Formula  Symmetry  Functional  Remark  Energy of mixing ΔE$_{mix}$ (reference states: Mg$_2$SnGeP$_4$ and Mg$_2$SnGeAs$_4$, both in space group I-4) [meV atom⁻¹]
ordered MgSn$_{0.5}$Ge$_{0.5}$AsP  C2, no. 5  DFT-LDA  doubtful: it includes the strain energy of another functional's geometry  3.226